Computed values

When a Mg_Hf-C_O pair in ordered Hf₀.₅Zr₀.₅O₂ (Pc, no. 7) (polar orthorhombic phase, Hf and Zr in alternate (001) planes, charge +1, spin 1/2, on the O site with 2 Hf and 1 Zr at a mean 2.11 Å, about C1 symmetry, nucleus: O with 1 C at 1.38 Å, 1 Mg at 2.12 Å, 1 Zr at 2.31 Å and 1 Hf at 2.67 Å, 1.38 Å from the atom with the most spin) is calculated with HSE (remark: this charge is never the stable one), the site-projected net spin of p character (PAW sphere) is 0.081 electrons.

We ran HSE on a Va_Al-Zn_Al pair in α-alumina (charge -1, spin 3/2, about C1 symmetry, nucleus: O with 4 Al at 1.86 to 2.07 Å, 2.28 Å from the atom with the most spin) (remark: the ground state is unsure) and found that its site-projected net spin of p character (PAW sphere) is 0.124 electrons.

We ran HSE on a S_O-Mg_Hf pair in monoclinic hafnium oxide (charge +1, spin 1/2, on the O site with 3 Hf at a mean 2.08 Å, about C1 symmetry, nucleus: O with 3 Hf at 2.06 to 2.16 Å, 2.57 Å from the atom with the most spin) (remark: this charge is never the stable one) and found that its site-projected net spin of p character (PAW sphere) is 0.073 electrons.

We ran HSE on F on O's site next to Sc on Zr's site in monoclinic ZrO2 (P21/c) (charge +1, spin 1/2, on the O site with 3 Zr at a mean 2.09 Å, about C1 symmetry, nucleus: O with 3 Zr at 2.04 to 2.22 Å, 2.69 Å from the atom with the most spin) and found that its site-projected net spin of p character (PAW sphere) is 0.058 electrons.